When Mn$_{3}$Pt (space group Pm$\bar{3}$n, cubic) (spins parallel) is calculated with DFT (PBEsol) (remark: doubtful: the average over energy may be far from the value at the Fermi level itself, and can even change the other way), the density of states within about 0.2 eV of the Fermi level is 1.451 states/eV per atom. We ran r2SCAN meta-GGA on BaCdMnZn$_{2}$As$_{2}$O$_{2}$ (space group I4mm, tetragonal) (on the lattice of BaSrMnZn2As2O2) and found that its density of states within about 0.2 eV of the Fermi level is 0.122 states/eV per atom, its spin polarisation near the Fermi level is 35.72 % and its largest spin moment on one atom is 4.239 μB. When Pb2Cd2SnSe5 (space group P-1) (at 4 GPa) is calculated with PET-MAD-S 1.6 (machine-learned potential), the volume is 24.7 Å³ per atom. We ran HSE06 hybrid DFT on Pb5CdSe6 (space group C2/m) and found that its density is 7.926 g/cm³, its mean distance to the nearest neighbour is 2.953 Å, its lattice constant a is 7.475 Å, its lattice constant b is 12.89 Å, its lattice constant c is 7.487 Å and its β of the conventional cell is 109.6 °.